Calculated properties

Nb2Pt2S7Te (Pm) by r2SCAN+D3(BJ) -> E_form -0.7 eV atom⁻¹
Sn7Ge6Si (R3m, rhombohedral) by N12 (remark: doubtful: it includes the strain energy of another functional's geometry) -> E_form 0.1 eV atom⁻¹
HgIn4Sb4Te (R3m, rhombohedral) by DFT (PBEsol) -> E_form -0.1 eV atom⁻¹
WRh2Ga (I4/mmm, tetragonal) by r2SCAN meta-GGA -> E_form -0.3 eV atom⁻¹